DFT results

Compound, Space group, System, Theory, Remark, Result
Mg4AuCu2Al, C2/m, -, r2SCAN, doubtful: it includes the strain energy of another functional's geometry, enthalpy of formation -0.19 eV/atom
CoMo2Si2, C2/m, on the lattice of CoTi2Si2, optB88-vdW, -, calculated electronic band gap 0.00 eV
ZrCoSi, Pnma, +1.5% biaxial strain in the (100) plane, r2SCAN, -, lattice parameter a 6.392 angstrom; b lattice parameter 3.903 angstrom; c-axis lattice parameter 7.180 angstrom; density 6.609 g/cm^3; mean NN distance 2.461 angstrom; shortest Co nearest-neighbour distance 2.317 angstrom
Nb3CrN3, Immm, -, r2SCAN, -, density 7.833 g/cm^3; mean NN distance 2.098 angstrom; lattice parameter a 4.345 angstrom; b lattice parameter 4.359 angstrom; c-axis lattice parameter 8.342 angstrom; average distance from the Cr site to its 4 nearest neighbors 2.089 angstrom